formula  system  theory  remark  ΔE_des of the etch product [eV]
HfF4(-111) surface  reaction Hf(Me2amd)2* + 2 F* → Hf vacancy + HfF2(Me2amd)2(g) (Me2amd = N,N'-dimethylacetamidinate) at a top Hf atom (originally bonded to 6 F), 1.78 nm² cell  HSE06-D3(BJ)//r2SCAN+rVV10  not checked against measurements  4.03
MnCl2(10-14) surface  reaction Mn(NH2)2* → Mn vacancy + Mn(NH2)2(g) at a top Mn atom (originally bonded to 5 Cl), 1.58 nm² cell  rev-vdW-DF2//r2SCAN+rVV10  not checked against measurements  2.94
GaF3(01-12) at its sixfold site  reaction Ga(TMEDA)* + 3 F* → Ga vacancy + GaF3(TMEDA)(g) (TMEDA = tetramethylethylenediamine) at a top Ga atom (originally bonded to 6 F), 2.01 nm² cell  RPBE//r2SCAN+rVV10  not checked against measurements  1.23
β-ZrF4(100) with one extra ZrF4 unit  reaction Zr(OH)* + 3 F* → ZrF3(OH)(g) at the added Zr atom (originally bonded to 6 F), 1.54 nm² cell  ωB97M-V//r2SCAN+rVV10  not checked against measurements  2.30
InF3(01-12)  reaction In(OiPr)* + 2 F* → In vacancy + InF2(OiPr)(g) at a top In atom (originally bonded to 6 F), 1.17 nm² cell  HSE06-D3(BJ)//r2SCAN+rVV10  not checked against measurements  5.14